First-principles data

wurtzite ZnTe, +2.25% shear deformation between [0001] and [1-100] | DFT-r2SCAN | strain energy Es: 0.949 meV per atom | shear stress σs: 0.472 GPa
As1 Ga1 In1 Sb1 (P4mm), biaxially strained by +1.5% in the (001) plane | SevenNet-0 (machine-learned potential) | strain energy Es: 1.008 meV per atom | avg. in-plane stress (+ = tension): 0.409 GPa
antiperovskite Ca₃SnO, under uniaxial strain of -4.5% in the [111] direction, other dimensions fixed | r2SCAN+SOC | strain energy Es: 20.06 meV per atom | tension-positive uniaxial stress: -6.799 GPa
half-Heusler TiPtGe (F-43m), uniaxial strain ∥ [110]: +1.5% | PET-OMAD-S (machine-learned potential) | strain energy Es: 2.055 meV per atom | tension-positive uniaxial stress: 2.566 GPa
Ti6O (P-31m), +1.2% uniaxial strain along [0001] | PET-OMat-S (machine-learned potential) | strain energy Es: 1.243 meV per atom | tension-positive uniaxial stress: 2.177 GPa
1T-PtS₂, +1.12% shear deformation between [1-100] and [0001] | rVV10 | strain energy Es: 0.202 meV per atom | shear stress σs: 0.300 GPa
zinc-blende HgSe (F-43m), biaxially strained by -2% in the (111) plane | PET-OMat-S (machine-learned potential) | strain energy Es: 6.142 meV per atom | avg. in-plane stress (+ = tension): -1.610 GPa
NiSn₄ intermetallic (I4/mmm), biaxially strained by +1.2% in the (001) plane | MACE-MPA-0 (machine-learned potential) | strain energy Es: 2.988 meV per atom | avg. in-plane stress (+ = tension): 1.603 GPa